DFT results

- monoclinic hafnium dioxide (P2_1/c, No. 14), oxygen vacancy defect complexed with an oxygen vacancy defect, charge +1, spin 1/2, on the O site with 4 Hf at a mean 2.20 Å and the O site with 3 Hf at a mean 2.08 Å, about C1 symmetry, nucleus: O with 4 Hf at 2.16 to 2.27 Å, 6.05 Å from the atom with the most spin: r2SCAN on HSE06 geometries (remark: in a test radical the isotropic part was over 25% off the all-electron value) ¹⁷O Fermi contact term -9.38 MHz, oxygen-17 anisotropic hyperfine constant b, defined by A∥ = a + 2b -1.29 MHz
- corundum (aluminium oxide), interstitial iron, charge -1, spin 1/2, about C1 symmetry, nucleus: O with 3 Al at 1.82 to 1.89 Å and 1 Fe at 1.86 Å, 1.86 Å from the atom with the most spin: DD-PBE0 on HSE06 geometries (remark: this charge is never the stable one) ¹⁷O Fermi contact term 42.6 MHz, oxygen-17 anisotropic hyperfine constant b, defined by A∥ = a + 2b 9.02 MHz, ¹⁷O quadrupolar coupling constant CQ 2.62 MHz, Voronoi spin population of the atom -0.028 electrons
- alpha-quartz SiO2 (P3221), interstitial O, charge +1, spin 1/2, about C1 symmetry, nucleus: O with 2 Si at 1.58 to 1.64 Å, 3.59 Å from the atom with the most spin: r2SCAN on HSE06 geometries (remark: in a test radical the isotropic part was over 25% off the all-electron value) ¹⁷O Fermi contact term -2.34 MHz, oxygen-17 anisotropic hyperfine constant b, defined by A∥ = a + 2b -5.87 MHz
- m-zirconium oxide, nitrogen atom occupying an oxygen lattice site, charge +2, spin 1/2, on the O site with 3 Zr at a mean 2.09 Å, about C1 symmetry, nucleus: O with 1 N at 1.38 Å and 3 Zr at 2.29 to 2.30 Å, 1.38 Å from the atom with the most spin: r2SCAN on HSE06 geometries (remark: in a test radical the isotropic part was over 25% off the all-electron value) ¹⁷O Fermi contact term -24.3 MHz, oxygen-17 anisotropic hyperfine constant b, defined by A∥ = a + 2b -22.7 MHz
- β-Ga2O3 (C2/m), C on O's site next to C on O's site, charge -1, spin 1/2, on the O site with 3 Ga at a mean 1.87 Å and the O site with 3 Ga at a mean 1.87 Å, about C2h symmetry, nucleus: O with 3 Ga at 1.83 to 1.96 Å, 3.18 Å from the atom with the most spin, mean of 4 alike: PBEsol on HSE06 geometries ¹⁷O Fermi contact term -0.45 MHz, oxygen-17 anisotropic hyperfine constant b, defined by A∥ = a + 2b -1.17 MHz, ¹⁷O quadrupolar coupling constant CQ 4.94 MHz, Voronoi spin population of the atom 0.007 electrons
- zinc(II) oxide (ZnO), zinc vacancy defect, charge 0, spin 1, about Cs symmetry, nucleus: O with 4 Zn at 1.95 to 1.99 Å, 3.02 Å from the atom with the most spin, mean of 2 alike: hybrid DFT (HSE06) ¹⁷O Fermi contact term -2.02 MHz, oxygen-17 anisotropic hyperfine constant b, defined by A∥ = a + 2b -3.04 MHz, ¹⁷O quadrupolar coupling constant CQ -0.64 MHz, asymmetry parameter η 0.34, Voronoi spin population of the atom 0.032 electrons, local s-channel spin population (PAW-sphere projection) 0.001 electrons
- Si2N2O (Cmc21), vacancy of O next to a vacancy of Si, charge -3, spin 1/2, about C1 symmetry, nucleus: O with 2 Si at 1.63 Å, 3.83 Å from the atom with the most spin: PBEsol on HSE06 geometries ¹⁷O Fermi contact term -6.12 MHz, oxygen-17 anisotropic hyperfine constant b, defined by A∥ = a + 2b -0.47 MHz, ¹⁷O quadrupolar coupling constant CQ -5.12 MHz, Voronoi spin population of the atom 0.004 electrons
- InGaZnO4 (P2/m), vacancy of Zn next to a vacancy of Zn, Ga and Zn ordered in rows, charge -1, spin 1/2, about C1 symmetry, nucleus: O with 1 O at 1.31 Å and 1 Ga at 2.00 Å, 1.31 Å from the atom with the most spin: hybrid DFT (HSE06) ¹⁷O Fermi contact term -44.1 MHz, oxygen-17 anisotropic hyperfine constant b, defined by A∥ = a + 2b -82.0 MHz, ¹⁷O quadrupolar coupling constant CQ -13.7 MHz, asymmetry parameter η 0.83, Voronoi spin population of the atom 0.469 electrons, local s-channel spin population (PAW-sphere projection) 0.008 electrons